| Crystal | Space group | System | Functional | Remark | Result |
|---|---|---|---|---|---|
| MnP-type NiSi | Pnma | point defect Cu_Ni | PBEsol | not checked against measurements | defect relaxation volume 2.1 Å3; dE_f/dε for biaxial strain in the (001) plane, tension positive -48 meV/%; strain coefficient of the formation energy for uniaxial stress along [100], tension positive -3 meV/% |
| alpha-quartz SiO2 | P3221 | Cd on Si's site, in its lowest form at each charge | HSE06 | not checked against measurements | relaxation volume for q = -1, E_F at the VBM 27.2 Å3; V_rel (q = -1, E_F = CBM) 10.3 Å3 |
| bixbyite In2O3 | - | point defect Y_In, in its lowest form at each charge | HSEsol | not checked against measurements | relaxation volume of the defect with charge 0 4.5 Å3; min. slope of formation energy vs. (001) biaxial tensile strain across orientational variants of the defect, charge 0 -58 meV/%; biaxial strain coefficient of the defect formation energy ((001) plane, tensile positive), highest value over all orientations, charge state 0 -45 meV/%; strain derivative of the defect formation energy for uniaxial stress along [110] (tensile strain positive), charge state 0, minimum over defect orientations -32 meV/%; strain derivative of the defect formation energy for uniaxial stress along [110] (tensile strain positive), charge state 0, maximum over defect orientations 1 meV/% |
| Au | Fm-3m | Zr on Au's site | r2SCAN | - | relaxation volume in a 216-site supercell 3.8 Å3; shortest defect–Au distance 2.91 Å; Q_Bader(Zr), defect atom 1.91 e |
| rock-salt TiN | Fm-3m | Co on Ti's site | PBEsol | not checked against measurements | defect relaxation volume -1.0 Å3; m_loc (solute) 1.9 μB; defect-induced change in total magnetic moment 2.4 μB; dE_f/dε for biaxial strain in the (001) plane, tension positive 30 meV/%; strain coefficient of the formation energy for uniaxial stress along [100], tension positive 13 meV/% |
| InGaZnO4 | P2/m | Co on Ga's site, with its cations ordered, in its lowest form at each charge | DD-r2SCAN | not checked against measurements | relaxation volume of the defect with charge 0 0.3 Å3 |
| khatyrkite (CuAl2) | - | point defect Rh_Al | RPBE | not checked against measurements | defect relaxation volume -5.2 Å3; dE_f/dε for biaxial strain in the (001) plane, tension positive -33 meV/%; strain coefficient of the formation energy for uniaxial stress along [100], tension positive -10 meV/% |
| alpha-Al2O3 | R-3c | point defect Ru_i, in its lowest form at each charge | HSE06 | not checked against measurements | relaxation volume for q = +1, E_F at the VBM 16.1 Å3; V_rel (q = +1, E_F = CBM) 24.3 Å3 |
| diamond (C) | - | point defect Cd_C, in its lowest form at each charge | r2SCAN | - | relaxation volume for q = -1, E_F at the VBM 15.8 Å3; V_rel (q = -1, E_F = CBM) 15.0 Å3; formation energy shift per percent of tensile biaxial (001) strain, q = -1, at E_F = E_V -794 meV/%; dE_f/dε for uniaxial stress ∥ [110] (ε > 0 in tension, q = -1, E_F = E_VBM, min. over orientations) -434 meV/%; maximum strain derivative of the defect formation energy over orientations, uniaxial tension along [110], charge state -1, Fermi level at the VBM -350 meV/% |
| wurtzite GaN | P6_3mc | point defect Ga_i, in its lowest form at each charge | DD-r2SCAN | not checked against measurements | relaxation volume for q = +3, E_F at the VBM 14.5 Å3; V_rel (q = +3, E_F = CBM) 32.6 Å3; formation energy shift per percent of tensile biaxial (001) strain, q = +3, at E_F = E_V -386 meV/%; rate of change of formation energy with axial tensile strain, stress applied along [100] only, charge +3, electron chemical potential at the valence band maximum -130 meV/% |
| fcc Cu | - | point defect He_i, in the lowest form on its migration path | r2SCAN | the same calculation in PBEsol missed its lab check | defect relaxation volume 10.8 Å3 |
| Ru | P63/mmc | Ru vacancy at the I2 stacking fault on (0001) | r2SCAN | - | relaxation volume far from the fault -4.1 Å3 |
| C54 TiSi2 | Fddd | Ag on Ti's site | RPBE | not checked against measurements | defect relaxation volume 5.1 Å3; dE_f/dε for biaxial strain in the (001) plane, tension positive -57 meV/%; strain coefficient of the formation energy for uniaxial stress along [100], tension positive 1 meV/% |
| CsCl-type RuAl | - | point defect In_Al | PBEsol | not checked against measurements | defect relaxation volume 6.6 Å3; dE_f/dε for biaxial strain in the (001) plane, tension positive -95 meV/%; strain coefficient of the formation energy for uniaxial stress along [100], tension positive -32 meV/% |
| monoclinic ZrO2 | P2_1/c | V_Zr–Si_Zr pair, in the lowest form on its migration path | PBEsol | a rival form or path lies close; not checked against measurements | relaxation volume for q = -4, E_F at the VBM 15.3 Å3; V_rel (q = -4, E_F = CBM) 11.4 Å3 |
| ZrSi2 | Cmcm | point defect V_Zr | r2SCAN | - | relaxation volume in a 96-site supercell -7.3 Å3 |